Computed values

compound & symmetry & case & method & remark & result \\
\hline
LuZrN2 & P4/mmm & - & hybrid DFT (HSE06) & - & density of states within about 0.2 eV of the Fermi energy 0.166 states/eV per atom; average v_F 11.31 10⁵ m/s \\
InTa3Bi5 & P6/mmm & -1% biaxial strain in the (10-10) plane & DFT (r2SCAN) & - & density of states within about 0.2 eV of the Fermi energy 0.502 states/eV per atom; strain-induced change in total energy 1.552 meV atom⁻¹; mean in-plane normal stress in the tension-positive convention -0.857 GPa \\
Hf2TaGe2 & P4/mbm & - & optB88-vdW & - & density of states within about 0.2 eV of the Fermi energy 0.398 states/eV per atom \\
B2 PdAl & - & -1% uniaxial strain along [111] & hybrid DFT (HSE06) & - & density of states within about 0.2 eV of the Fermi energy 0.257 states/eV per atom; average v_F 12.73 10⁵ m/s; strain-induced change in total energy 0.826 meV atom⁻¹; uniaxial normal stress (compression negative) -1.805 GPa \\
Fe2C (diiron carbide) & I4/mcm & - & BEEF-vdW & - & density of states within about 0.2 eV of the Fermi energy 0.757 states/eV per atom; spin polarization P close to the Fermi level -46.70 %; highest spin moment of any atom 1.953 Bohr magnetons; magneto-crystalline anisotropy energy per atom (positive values indicate an easy axis) -0.023 meV atom⁻¹; magneto-crystalline anisotropy energy (MAE) per volume (positive values favour an easy axis) -0.414 MJ/m³; orbital moment of the most magnetic element 0.037 Bohr magnetons \\
ordered Ta0.3Nb0.7 & C2/m & +0.5% biaxial strain in the (010) plane & hybrid DFT (HSE06) & - & density of states within about 0.2 eV of the Fermi energy 1.163 states/eV per atom \\
NiGe (nickel monogermanide) & P213 & +1% uniaxial strain along [111] & DFT-PBEsol & doubtful: the average over energy may be far from the value at the Fermi level itself, and can even change the other way & density of states within about 0.2 eV of the Fermi energy 0.413 states/eV per atom \\
Ba2Zn7Cd & P-4m2 & - & DFT-PBEsol & - & density of states within about 0.2 eV of the Fermi energy 0.719 states/eV per atom \\